rVV10 predicts that orthorhombic Sr$_{3}$PbO$_{4}$ [Amm2, #38] (remark: doubtful: the cell and its end members may not have kept one structure) has a PbO–SrO mixing energy (Pbcm endmembers as reference) of -5.694 meV/atom.